Q: What does DFT-r2SCAN give for Th3SiBi2 in P-3m1?
A: The ΔH_f is -0.80 eV/atom.

Task: estimate the DFT-r2SCAN result for Zr3Ni4Sb4 in I-42m.
Answer: calculated density 7.47 g/cm^3, E_compound − E_competing phases -72 meV atom⁻¹ and cohesion energy 4.90 eV/atom

Task: estimate the DFT-r2SCAN result for Ti5Sn3O(11-22) surface in P6_3/mcm.
Answer: work function φ 4.01 eV

Q: What does r2SCAN+U give for beta-iron(II) molybdate in C2/m?
A: The theoretical electronic band gap is 1.80 eV.

Q: What does r2SCAN+U give for Mn3(P2O7)2 in P21/c?
A: The magnetic moment is 0.62 μB/atom.

Task: estimate the PBEsol+DMFT at 600 K with a fixed double counting result for D019 Co3Pt in P6_3/mmc.
Answer: smaller of the magnetic-ion shares of the valence and conduction band edge states in DMFT, taken as 0 when no gap exists or a wide band sets it 0.00 % and average long-lived magnetic moment of the Co atoms from DMFT 0.95 μB

Task: estimate the DFT-r2SCAN result for SrI2 (strontium iodide) in Pnma.
Answer: calculated density 4.30 g/cm^3, E_compound − E_competing phases -693 meV atom⁻¹ and cohesion energy 3.39 eV/atom
When SrI2 (Pbca) is measured, the density is 4.437 g/cm³ and the cohesive energy is 225.5 kcal/mol.

Q: What does r2SCAN+DMFT at 600 K with a fixed double counting give for TbFeAl4 in Pmma (double counting: fixed, kelvin: 600) (remark: 4f levels left out)?
A: The smaller of the magnetic-ion shares of the valence and conduction band edge states in DMFT, taken as 0 when no gap exists or a wide band sets it is 0.00 %.

Task: estimate the DFT-r2SCAN result for Ag2Al5(10-11) surface in R-3m.
Answer: work function φ 4.28 eV

Q: What does r2SCAN+rVV10 give for half-Heusler ScNiBi in F-43m?
A: The average volume per atom is 19.7 Å3/atom.

Task: estimate the r2SCAN+rVV10 result for Sr3Sc4O9 in R32.
Answer: incompressibility 139 GPa

Task: estimate the DFT-r2SCAN result for Sc2Se2S in Fddd.
Answer: theoretical electronic band gap 1.03 eV

Q: What does DFT-HSE06 give for AlAs (aluminum arsenide)?
A: The theoretical smallest direct band-gap energy E_g,dir is 2.87 eV.
When AlAs (F-43m) is measured, the smallest direct gap is 3.13 eV (Γ point).

Task: estimate the DFT-r2SCAN result for the (310) surface of YAl in Pm-3m.
Answer: work function φ 3.40 eV

Q: What does diffusion Monte Carlo on cohesion (with LDA's fixed nodes) give for CsBrF4 (cesium tetrafluorobromate) in Immm?
A: The diffusion Monte Carlo cohesive energy is 2.55 eV/atom.

Task: estimate the DFT-HSE06 result for MgVO3 in Cmcm (remark: the magnetic order is undecided).
Answer: magnetic moment 0.00 μB/atom

Q: What does the RPA on formation and cohesion (on r2SCAN's orbitals) give for Hf3ZrN in Cm (remark: from hcp Zr)?
A: The RPA formation energy is -0.738 eV/atom.

Q: What does DFT-HSE06 give for Ba3Mn2O8 (barium manganate(V)) in R-3m?
A: The theoretical electronic band gap is 3.64 eV.

Task: estimate the r2SCAN+rVV10 result for the (130) surface of BaSrMgAs2 in Cmc21.
Answer: E_vac − E_VBM 3.18 eV

Q: What does DFT-r2SCAN give for ZnIn2SnO6 in R3?
A: The incompressibility is 179 GPa.

Q: What does DFT-r2SCAN give for La3ScO6(21-34) surface in R-3?
A: The specific surface energy is 0.95 J/m².

Task: estimate the DFT-r2SCAN result for Y2AsS in R-3m.
Answer: calculated density 5.16 g/cm^3, E_compound − E_competing phases 2 meV atom⁻¹ and D(E_F) 0.30 per eV per atom

Q: What does DD-RSH-CAM give for PbPr2Si2S8 in Cc (remark: 4f levels left out)?
A: The theoretical electronic band gap is 3.57 eV.

Q: What does DFT-r2SCAN give for ZrGe2O6 in P4_2/mnm?
A: The magnetic moment is 0.00 μB/atom.